{"formula": "Cu16HgCd7Si8S32", "sg": "Cm", "xc": "hybrid DFT (HSE06)", "net magnetic moment μ [μ_B/atom]": 0.0}
{"formula": "Li2Au4In3", "sg": "C2/m, monoclinic", "xc": "DFT (r2SCAN)", "net magnetic moment μ [μ_B/atom]": 0.0}
{"formula": "La7InNb24O72", "sg": "Cm, monoclinic", "xc": "DFT (r2SCAN)", "net magnetic moment μ [μ_B/atom]": 0.0}
{"formula": "BaCdGeTe4", "sg": "Ama2, orthorhombic", "xc": "DFT (r2SCAN)", "net magnetic moment μ [μ_B/atom]": 0.0}
{"formula": "LaAu2Ga2", "sg": "P4/nmm, tetragonal", "xc": "DFT (r2SCAN)", "net magnetic moment μ [μ_B/atom]": 0.0}
{"formula": "Bi2SbS4Br", "sg": "C2/m", "xc": "r2SCAN+rVV10", "net magnetic moment μ [μ_B/atom]": 0.0}
{"formula": "Li6PbBi", "sg": "P4/mmm, tetragonal", "xc": "r2SCAN+rVV10", "net magnetic moment μ [μ_B/atom]": 0.0}
{"formula": "LaMn3V4O12", "sg": "Im-3, cubic", "xc": "r2SCAN+U", "net magnetic moment μ [μ_B/atom]": 1.0}
{"formula": "CuGaO2 (copper gallium oxide)", "sg": "Pna2_1, orthorhombic", "xc": "DFT (r2SCAN)", "net magnetic moment μ [μ_B/atom]": 0.0}
{"formula": "Gd3GaO", "sg": "Pm-3m, cubic", "xc": "DFT (r2SCAN)", "net magnetic moment μ [μ_B/atom]": 0.0}
{"formula": "MgScAlO4", "sg": "P2/m, monoclinic", "xc": "DFT (r2SCAN)", "net magnetic moment μ [μ_B/atom]": 0.0}
{"formula": "CeHf7O16", "sg": "P-1, triclinic", "xc": "DFT (r2SCAN)", "net magnetic moment μ [μ_B/atom]": 0.0}